DFT results

Q: What does DFT-PBEsol give for a (22-1)-oriented surface of Ag3In8Ga (C2, No. 5)?
A: The γ_surf is 0.7 J/m2.

Q: What does DFT-r2SCAN give for a (120)-oriented surface of Cs2RbHf3Ge3SbO16 (Pc, No. 7)?
A: The γ_surf is 0.8 J/m2.